[r2SCAN+rVV10] C16H17NO4 [P21]: energy above the convex hull = 190 meV/atom, cohesive energy (E_coh) = 4.96 eV atom⁻¹, density = 1.40 g/cm³
[DFT-r2SCAN] intermetallic TaAgAu2 [No. 123] (remark: metallic, and in good metals electrons carry most of the heat): bulk-to-shear modulus ratio = 3.41, longitudinal wave speed cL = 3.64 km s⁻¹, transverse sound velocity = 1.67 km s⁻¹, average sound speed v_avg = 1.89 km s⁻¹, θD = 217 K, minimum lattice thermal conductivity κ_min = 0.58 W m-1 K-1
[DFT-r2SCAN] MnAu3Zn2 [P4/mmm]: Mn local moment = 4.21 μB
[DFT-r2SCAN] intermetallic Sr2Ag5Ga5 [No. 47]: C_abs/V of a small sphere in water (400–700 nm) = 20 μm²/μm³, C_abs/V of a small sphere in water (700–1350 nm) = 4.7 μm²/μm³
[DFT-r2SCAN] Li2BaGeSe2S2 [No. 5]: theoretical Eg (direct) = 2.08 eV
[r2SCAN+rVV10 shifted to the HSE06 gap] RbScSnCl6 (rubidium scandium tin chloride) [No. 149]: optical absorption edge at 1 μm⁻¹ (direct transitions only) = 4.22 eV, theoretical onset–gap separation (E_onset − E_gap) = 0.02 eV, optical absorption edge at 10 μm⁻¹ (direct transitions only) = 4.22 eV, α_dir(589 nm) = 0.00 per μm, ideal solar cell efficiency for a 0.5 μm thick absorber with direct absorption only = 0.0 %
[DFT-r2SCAN] intermetallic Rh7Pd [No. 225]: wavelength of the dip in reflectivity = 420 nm, reflectance at the dip = 77 %
[DFT-r2SCAN] intermetallic Nb4RuPt3 [No. 47]: mean net atomic charge of Nb from Bader analysis = 1.11 e, mean net atomic charge of Ru from Bader analysis = -0.68 e, mean net atomic charge of Pt from Bader analysis = -1.26 e
[DFT-r2SCAN] Mg6AgSn5 [Cmmm]: interband imaginary permittivity ε″ at 0.5 eV = 178, interband imaginary permittivity ε″ at 0.75 eV = 111, interband imaginary permittivity ε″ at 1 eV = 61, interband imaginary permittivity ε″ at 1.25 eV = 33, interband imaginary permittivity ε″ at 1.5 eV = 21, interband imaginary permittivity ε″ at 2 eV = 14
[r2SCAN+rVV10] AsF5 [No. 194]: mh (∥ ab) = 20 m_e, c-axis hole effective mass = 11 m_e
[DFT-r2SCAN] Ta3WB4 (tantalum tungsten boride) [No. 6]: Ta 5d projected DOS at the Fermi level (states/eV per Ta atom) = 0.39, W 5d projected DOS at the Fermi level (states/eV per W atom) = 0.47, B 2p projected DOS at the Fermi level (states/eV per B atom) = 0.074
[DFT-r2SCAN] intermetallic TiNi4Cu3 [No. 139]: B0 = 192 GPa